When Mg6ZnGa [P4/mmm, No. 123] is calculated with PBEsol, the density is 2.939 g/cm³, the mean distance to the nearest neighbour is 3.034 Å and the mean distance from Ga to its 12 nearest neighbours is 3.043 Å.
When La18Ir3CoNi2 [P-1, No. 2] is calculated with PBEsol, the density is 6.903 g/cm³, the mean distance to the nearest neighbour is 2.777 Å, the lattice constant a is 7.622 Å, the lattice constant b is 10.21 Å, the lattice constant c is 11.76 Å and the mean distance from Co to its 6 nearest neighbours is 2.734 Å.
We ran r²SCAN on ordered ScTiSi0.5Ge0.5 [Imma, No. 74] and found that its density is 4.316 g/cm³, its mean distance to the nearest neighbour is 2.741 Å, its lattice constant a is 5.510 Å, its lattice constant b is 5.510 Å, its lattice constant c is 14.51 Å and its mean distance from Si to its 9 nearest neighbours is 2.774 Å.
We ran rVV10 on NbVSe4 [C2/m, No. 12] and found that its density is 5.723 g/cm³, its mean distance to the nearest neighbour is 2.569 Å, its lattice constant a is 26.48 Å, its lattice constant b is 3.459 Å, its lattice constant c is 5.978 Å and its β of the conventional cell is 103.0 °.
We ran PBEsol on MgPb3TeS2Se [P1] and found that its density is 7.212 g/cm³, its mean distance to the nearest neighbour is 2.805 Å, its lattice constant a is 7.307 Å, its lattice constant b is 8.377 Å, its lattice constant c is 8.425 Å and its mean distance from S to its 6 nearest neighbours is 2.947 Å.
When ScAg3P2O8 [C2/m, No. 12] is calculated with HSE06, the density is 5.196 g/cm³, the mean distance to the nearest neighbour is 1.724 Å, the lattice constant a is 8.791 Å, the lattice constant b is 5.526 Å, the lattice constant c is 7.387 Å and the β of the conventional cell is 95.83 °.
When V2Pd5Au [I4/mmm, No. 139] is calculated with r²SCAN (remark: not the ground state), the density is 11.51 g/cm³, the mean distance to the nearest neighbour is 2.760 Å, the lattice constant a is 5.565 Å, the lattice constant c is 7.741 Å, the mean distance from Pd to its 12 nearest neighbours is 2.767 Å and the mean distance from Au to its 12 nearest neighbours is 2.767 Å.
When LiYS2 [R-3m, No. 166] is calculated with r²SCAN, the density is 3.252 g/cm³, the mean distance to the nearest neighbour is 2.734 Å and the mean distance from Li to its 6 nearest neighbours is 2.735 Å.
We ran HSE06 on Ba3CaAg4Se2Te2F4 [I4mm] and found that its density is 6.184 g/cm³, its mean distance to the nearest neighbour is 2.635 Å, its lattice constant a is 6.204 Å, its lattice constant c is 19.15 Å, its mean distance from Ba to its 4 nearest neighbours is 2.688 Å and its mean distance from Ca to its 4 nearest neighbours is 2.333 Å.
We ran r²SCAN on Al3GaSb3As [R3m] and found that its density is 4.434 g/cm³, its mean distance to the nearest neighbour is 2.565 Å, its lattice constant a is 8.554 Å, its lattice constant c is 10.48 Å, its mean distance from Sb to its 4 nearest neighbours is 2.655 Å and its mean distance from As to its 4 nearest neighbours is 2.518 Å.
When ordered LiGaSe0.5Te1.5 [C2, No. 5] is calculated with PBEsol, the density is 4.595 g/cm³, the mean distance to the nearest neighbour is 2.531 Å, the lattice constant a is 12.92 Å, the lattice constant b is 6.283 Å, the lattice constant c is 6.154 Å and the β of the conventional cell is 117.1 °.
We ran r²SCAN on ordered LaAl0.75Ga0.25 [C2/m, No. 12] and found that its density is 5.583 g/cm³, its mean distance to the nearest neighbour is 2.979 Å, its lattice constant a is 7.718 Å, its lattice constant b is 9.472 Å, its lattice constant c is 5.747 Å and its β of the conventional cell is 90.10 °.
When LaY2Fe9 [R-3m, No. 166] is calculated with r²SCAN, the density is 7.041 g/cm³, the mean distance to the nearest neighbour is 2.640 Å, the lattice constant a is 5.215 Å, the lattice constant c is 24.61 Å and the mean distance from Fe to its 6 nearest neighbours is 2.555 Å.
We ran r²SCAN on NiPtBi3 [P21/m, No. 11] and found that its density is 12.44 g/cm³, its mean distance to the nearest neighbour is 2.740 Å, its lattice constant a is 7.577 Å, its lattice constant b is 4.087 Å, its lattice constant c is 7.634 Å and its β of the conventional cell is 96.08 °.
We ran r2SCAN+D3(BJ) on HfTi2Te6 [P-31m, No. 162] and found that its density is 6.797 g/cm³, its mean distance to the nearest neighbour is 2.789 Å, its lattice constant a is 6.668 Å, its lattice constant c is 6.597 Å, its mean distance from Ti to its 6 nearest neighbours is 2.781 Å and its mean distance from Hf to its 6 nearest neighbours is 2.846 Å.
We ran r²SCAN on Ba2Au5SbAs2 [P-4m2, No. 115] and found that its density is 10.08 g/cm³, its mean distance to the nearest neighbour is 2.825 Å, its lattice constant a is 5.089 Å, its lattice constant c is 9.742 Å, its mean distance from As to its 4 nearest neighbours is 2.709 Å and its mean distance from Sb to its 4 nearest neighbours is 2.761 Å.